Within r2SCAN, orthorhombic CsPbBr3 [Pnma] (remark: of the electrons alone, at long wavelengths) is found to have a refractive index of 2.00 and a birefringence of 0.0373.